{"formula": "alpha-Al2O3", "sg": "R-3c", "case": "Fe on Al's site, charge +2, spin 3/2, about C3 symmetry, nucleus: O with 4 Al at 1.84 to 2.00 Å, 3.51 Å from the atom with the most spin, mean of 3 alike", "xc": "HSE06", "¹⁷O isotropic hyperfine coupling constant [MHz]": -0.71, "oxygen-17 anisotropic hyperfine constant b, defined by A∥ = a + 2b [MHz]": -0.51, "¹⁷O CQ [MHz]": 2.40, "nuclear quadrupole coupling asymmetry η": 0.54, "Voronoi atomic spin population ρ [electrons]": 0.005, "p contribution to the site's PAW-sphere spin magnetisation [electrons]": 0.005}
{"formula": "α-quartz silica", "case": "substitutional Ga on the Si site (GaSi), charge 0, spin 1/2, about C1 symmetry, nucleus: O with 1 Si at 1.69 Å and 1 Ga at 2.00 Å, with the most spin", "xc": "DD-PBE0 on HSE06 geometries", "remark": "HSE06, which gave the structure, may spread the hole too far", "¹⁷O isotropic hyperfine coupling constant [MHz]": -64.0, "oxygen-17 anisotropic hyperfine constant b, defined by A∥ = a + 2b [MHz]": -137, "¹⁷O CQ [MHz]": -15.0, "Voronoi atomic spin population ρ [electrons]": 0.926}
{"formula": "monoclinic hafnium oxide", "case": "substitutional Nb on the Hf site (NbHf), charge -1, spin 1, about C1 symmetry, nucleus: O with 3 Hf at 2.11 to 2.21 Å and 1 Nb at 2.26 Å, 2.26 Å from the atom with the most spin", "xc": "r2SCAN on HSE06 geometries", "remark": "in a test radical the isotropic part was over 25% off the all-electron value", "¹⁷O isotropic hyperfine coupling constant [MHz]": -0.97, "oxygen-17 anisotropic hyperfine constant b, defined by A∥ = a + 2b [MHz]": 0.85}
{"formula": "baddeleyite (zirconia)", "case": "substitutional Sb on the Zr site (SbZr), charge 0, spin 1/2, about C1 symmetry, nucleus: O with 3 Zr at 2.16 to 2.28 Å and 1 Sb at 2.23 Å, 2.23 Å from the atom with the most spin", "xc": "PBEsol on HSE06 geometries", "remark": "this charge is never the stable one", "¹⁷O isotropic hyperfine coupling constant [MHz]": -36.3, "oxygen-17 anisotropic hyperfine constant b, defined by A∥ = a + 2b [MHz]": -12.6, "¹⁷O CQ [MHz]": -2.22, "Voronoi atomic spin population ρ [electrons]": 0.089}
{"formula": "zinc oxide", "case": "substitutional Sb on the Zn site (SbZn), charge +2, spin 1/2, about C3v symmetry, nucleus: O with 1 Sb at 1.99 Å and 3 Zn at 2.08 to 2.10 Å, 1.99 Å from the atom with the most spin, mean of 3 alike", "xc": "HSE06", "remark": "this charge is never the stable one", "¹⁷O isotropic hyperfine coupling constant [MHz]": -130, "oxygen-17 anisotropic hyperfine constant b, defined by A∥ = a + 2b [MHz]": -25.3, "¹⁷O CQ [MHz]": -3.83, "nuclear quadrupole coupling asymmetry η": 0.14, "Voronoi atomic spin population ρ [electrons]": 0.150, "s-orbital spin population in the atom's PAW sphere [electrons]": 0.015}
{"formula": "anatase titanium dioxide", "case": "substitutional Fe on the Ti site (FeTi), charge -2, spin 2, about D2d symmetry, nucleus: O with 2 Ti at 1.83 to 1.91 Å and 1 Fe at 2.04 Å, 2.04 Å from the atom with the most spin, mean of 4 alike", "xc": "r2SCAN on HSE06 geometries", "remark": "in a test radical the isotropic part was over 25% off the all-electron value", "¹⁷O isotropic hyperfine coupling constant [MHz]": -15.1, "oxygen-17 anisotropic hyperfine constant b, defined by A∥ = a + 2b [MHz]": -1.74}
{"formula": "IGZO", "sg": "P2/m", "case": "substitutional Tc on the Ga site, Ga and Zn ordered in rows, charge +3, spin 1/2, about Cs symmetry, nucleus: O with 1 Tc at 1.78 Å and 2 Zn at 2.12 Å, 1.78 Å from the atom with the most spin", "xc": "PBEsol on HSE06 geometries", "¹⁷O isotropic hyperfine coupling constant [MHz]": -4.75, "oxygen-17 anisotropic hyperfine constant b, defined by A∥ = a + 2b [MHz]": -23.2, "¹⁷O CQ [MHz]": 5.45, "Voronoi atomic spin population ρ [electrons]": 0.139}
{"formula": "ordered Hf₀.₅Zr₀.₅O₂", "sg": "#7", "case": "substitutional Ti on the Hf site (TiHf), polar orthorhombic phase, Hf and Zr in alternate (001) planes, charge +2, spin 1, about C1 symmetry, nucleus: O with 1 Ti at 1.94 Å, 2 Zr at 2.16 to 2.36 Å and 1 Hf at 2.31 Å, 2.66 Å from the atom with the most spin", "xc": "HSE06", "remark": "a lower, rearranged state exists", "¹⁷O isotropic hyperfine coupling constant [MHz]": -2.74, "oxygen-17 anisotropic hyperfine constant b, defined by A∥ = a + 2b [MHz]": -2.71, "¹⁷O CQ [MHz]": 1.33, "nuclear quadrupole coupling asymmetry η": 0.52, "Voronoi atomic spin population ρ [electrons]": 0.029, "s-orbital spin population in the atom's PAW sphere [electrons]": 0.001}
{"formula": "β-Ga2O3", "sg": "C2/m", "case": "Ti on Ga's site next to a vacancy of Ga, charge 0, spin 1, on the Ga site with 4 O at a mean 1.84 Å and the Ga site with 4 O at a mean 1.84 Å, about C2h symmetry, nucleus: O with 2 Ga at 1.98 Å, with the most spin, mean of 2 alike", "xc": "PBEsol on HSE06 geometries", "¹⁷O isotropic hyperfine coupling constant [MHz]": -13.2, "oxygen-17 anisotropic hyperfine constant b, defined by A∥ = a + 2b [MHz]": -56.8, "¹⁷O CQ [MHz]": -11.4, "Voronoi atomic spin population ρ [electrons]": 0.789}
{"formula": "hafnon (hafnium silicate)", "case": "interstitial H atom (Hᵢ), charge 0, spin 1/2, about C2 symmetry, nucleus: O with 1 Si at 1.63 Å and 2 Hf at 2.12 to 2.26 Å, 2.49 Å from the atom with the most spin, mean of 2 alike", "xc": "r2SCAN on HSE06 geometries", "remark": "this charge is never the stable one; in a test radical the isotropic part was over 25% off the all-electron value", "¹⁷O isotropic hyperfine coupling constant [MHz]": -6.38, "oxygen-17 anisotropic hyperfine constant b, defined by A∥ = a + 2b [MHz]": -2.85}
{"formula": "gallium arsenide", "case": "complex formed by a Ga-site vacancy and substitutional O on the As site (VGa–OAs), charge -1, spin 1/2, about Cs symmetry, nucleus: O with 3 Ga at 2.00 Å, part of the defect, 4.35 Å from the atom with the most spin", "xc": "PBEsol on HSE06 geometries", "¹⁷O isotropic hyperfine coupling constant [MHz]": -0.05, "oxygen-17 anisotropic hyperfine constant b, defined by A∥ = a + 2b [MHz]": -0.40, "¹⁷O CQ [MHz]": 7.25, "Voronoi atomic spin population ρ [electrons]": 0.003}
{"formula": "sinoite (disilicon dinitride oxide)", "case": "substitutional B on the Si site (BSi), charge 0, spin 1/2, about C1 symmetry, nucleus: O with 2 Si at 1.61 to 1.64 Å, 2.73 Å from the atom with the most spin", "xc": "r2SCAN on HSE06 geometries", "remark": "in a test radical the isotropic part was over 25% off the all-electron value", "¹⁷O isotropic hyperfine coupling constant [MHz]": -0.93, "oxygen-17 anisotropic hyperfine constant b, defined by A∥ = a + 2b [MHz]": -4.01}
{"formula": "magnesium oxide", "case": "Mg-site vacancy (VMg), charge -1, spin 1/2, about C4v symmetry, nucleus: O with 5 Mg at 2.14 to 2.22 Å, with the most spin", "xc": "HSE06", "remark": "HSE06, which gave the structure, may spread the hole too far", "¹⁷O isotropic hyperfine coupling constant [MHz]": -47.4, "oxygen-17 anisotropic hyperfine constant b, defined by A∥ = a + 2b [MHz]": -114, "¹⁷O CQ [MHz]": -14.3, "nuclear quadrupole coupling asymmetry η": 0.00, "Voronoi atomic spin population ρ [electrons]": 0.766, "s-orbital spin population in the atom's PAW sphere [electrons]": 0.012}